Task: estimate the r²SCAN result for the (001) surface of Ta2AlO6 (P42/mnm) (17.9 Å film).
Answer: IP 5.14 eV

Q: What does r2SCAN+D4 give for a (010)-oriented KNaO<sub>2</sub>Zn surface (C2/c, #15) (d<sub>slab</sub> = 9.6 Å)?
A: The IP is 2.51 eV.

Q: What does HSE06 give for a (110)-oriented Br<sub>4</sub>ITl<sub>5</sub> surface (I4/mmm, #139) (d<sub>slab</sub> = 6.6 Å)?
A: The IP is 5.63 eV.

Q: What does LDA give for a nanosheet of PbSe<sub>2</sub>Sn (R3m, #160) (thickness 1 layer) (remark: doubtful)?
A: The IP is 5.89 eV.